First-principles data

| formula | space group | functional | result |
|---|---|---|---|
| ordered Zn0.5Cd0.5AlBr4 | No. 1 | rVV10 | G_VRH 6.99 GPa; Hill Young's modulus EH 17.77 GPa; ν (Hill average) 0.271 |
| AuAgSr2O4 | No. 12 | MACE-MPA-0+D3(BJ) (machine-learned potential) | G_VRH 32.42 GPa; Hill Young's modulus EH 85.92 GPa; maximum phonon frequency at Γ (simulation cell) 485.8 cm⁻¹; ν (Hill average) 0.325; longitudinal sound speed in the polycrystalline material 4.167 km s⁻¹; transverse acoustic velocity vT in polycrystalline form 2.120 km s⁻¹ |